First-principles data

surface-bound CH2CHCHCH2 on the (100) facet of iridium, slab cell with a surface area of 1.19 nm² by rev-vdW-DF2 (remark: a forced packing, past saturation) → mean adsorption energy per adsorbate (negative if bound) (4.2 per nm²) -2.03 eV